Computed values

Mn2CuSn2 [Pmma] | DFT-r2SCAN | 11 component of the elastic stiffness tensor in Voigt notation: 166 GPa | 12 component of the elastic stiffness tensor in Voigt notation: 25.9 GPa | 13 component of the elastic stiffness tensor in Voigt notation: 40.6 GPa | 22 component of the elastic stiffness tensor in Voigt notation: 144 GPa | 23 component of the elastic stiffness tensor in Voigt notation: 49.4 GPa | 33 component of the elastic stiffness tensor in Voigt notation: 141 GPa
Co4Pt5 [I4/mmm] | DFT-r2SCAN | 11 component of the elastic stiffness tensor in Voigt notation: 384 GPa | 12 component of the elastic stiffness tensor in Voigt notation: 139 GPa | 13 component of the elastic stiffness tensor in Voigt notation: 200 GPa | 33 component of the elastic stiffness tensor in Voigt notation: 335 GPa | 44 component of the elastic stiffness tensor in Voigt notation: 132 GPa | 66 component of the elastic stiffness tensor in Voigt notation: 62.1 GPa